Simulation summary

PBE run on TiBaS3 (Amm2) finished: ΔE_f = -1.63 eV per atom
SevenNet-0 (machine-learned potential) run on BaSn3O4 (Cm) (remark: doubtful: it includes the strain energy of another functional's geometry) finished: ΔE_f = -1.50 eV per atom
revTPSS run on ordered K0.5Li0.5Ta0.5Nb0.5O3 (R3) (remark: doubtful: it includes the strain energy of another functional's geometry) finished: ΔE_f = -2.46 eV per atom
PBE run on Zr2VN3 (I4/mmm) finished: ΔE_f = -1.44 eV per atom